r²SCAN+rVV10 shifted to the HSE06 gap run on KTlPbSe2 (space group C2/m) finished: calculated absorption edge offset above E_g = 0.21 eV, direct absorption onset at α = 10 μm⁻¹ = 2.25 eV, direct-transition absorption coefficient α(589 nm) = 4.5 per μm, theoretical maximum power conversion efficiency of a 0.5 μm thick solar cell from direct absorption = 26.1 %